First-principles data

clean InP(110), neutral Cd atom on In's site, 1.47 nm² cell by r2SCAN+rVV10 => average bond length between Cd in the outermost atomic layer and its host neighbors 2.52 angstrom, mean distance from Cd in the second atomic layer to its bonded host neighbours 2.58 angstrom, mean Cd–host bond length d$_{avg}$ at a site in the third atomic layer 2.56 angstrom, average bond length between Cd and its host neighbors in the fourth atomic layer 2.55 angstrom, average Cd–host bond length for Cd in the sixth atomic layer 2.55 angstrom